Computed values

formula & case & theory & remark & ¹⁷O QCC (C_Q) [MHz] \\
\hline
amorphous InGaZnO4 (cooled at 270 K/ps) & O atom (bonded to 2 Ga and 1 Zn; 3.04 Å from the defect) at an O vacancy (charge 0; the missing O was bonded to 2 In and 1 Ga; nearest metals In at 1.7 Å, In at 2.1 Å, Ga at 2.4 Å, Ga at 3.1 Å and Ga at 3.4 Å) & HSE06 on r2SCAN geometries & such values missed their lab check; a learned potential made the glass; the structure isn't a minimum in HSE06 & 4.54 \\